Within rev-vdW-DF2, SiH2Cl adsorbed on Si-terminated MnP-type RhSi(011) (axes b < a < c) precovered with 4.4 PF3 per nm² (1.58 nm² cell) is found to have a closest Si(ads)–Rh(surf) contact of 2.32 Å, a closest Cl(ads)–Si(surf) contact of 2.38 Å, a longest Si-H bond length in the adsorbate of 1.49 Å and an adsorbate Si–Cl bond length of 2.24 Å.